DFT results

1. RbSrH2F (P4/mmm): GGA-PBEsol elastic-constant Debye temperature T<sub>D</sub> 278.7 K
2. SrIn<sub>2</sub>S<sub>2</sub>Se<sub>2</sub> (#66): GGA-PBEsol calculated band gap 1.89 eV
3. AsSeCl (#11): r2SCAN+D3(BJ) volume per atom 24.6 Å^3/atom
4. La<sub>3</sub>CuGe<sub>3</sub> (#44), -3% isotropic strain within the (001) plane: r2SCAN meta-GGA lattice parameter along the a axis 4.066 Å, lattice constant b 4.334 Å, cell length c 19.04 Å, D<sub>calc</sub> 6.910 g/cm^3, average nearest-neighbor distance 2.727 Å, minimum first-shell distance around Ge 2.378 Å
5. TaCu<sub>2</sub>Al (#225): vdW-DF3-opt2 (remark: without LO-TO splitting) maximum zone-center phonon frequency (no LO-TO splitting) 266 cm⁻¹
6. BaZnIn3 (I4mm): MS1 DOS within ~0.2 eV of E<sub>F</sub> 0.364 states/eV per atom
7. Ru<sub>5</sub>Ni (#123), constrained to the Fe<sub>5</sub>Ni lattice: r2SCAN+rVV10 DOS within ~0.2 eV of E<sub>F</sub> 0.953 states/eV per atom
8. HfSnS<sub>2</sub>Se<sub>2</sub> (#164), -1% isotropic strain within the (0001) plane: r2SCAN+D3(BJ) lattice parameter along the a axis 3.666 Å, cell length c 12.17 Å, D<sub>calc</sub> 6.087 g/cm^3, average nearest-neighbor distance 2.608 Å, minimum first-shell distance around S 2.571 Å, distance from S to its farthest first-shell neighbor 2.571 Å
9. AlB2-type CrB<sub>2</sub>: r2SCAN meta-GGA (remark: without LO-TO splitting) maximum zone-center phonon frequency (no LO-TO splitting) 883 cm⁻¹
10. HfSnS<sub>4</sub> (#156), [1-100] axis strained uniaxially by +4.5%: rev-vdW-DF2 lowest zone-center optical phonon frequency (negative if imaginary) 18.37 cm⁻¹
11. YTiIrZn (#216): MACE-MPA-0 (machine-learned potential) formation energy per atom -0.41 eV per atom
12. InGa<sub>2</sub>BP<sub>4</sub> (#6): HSE06 hybrid DFT volume per atom 19.2 Å^3/atom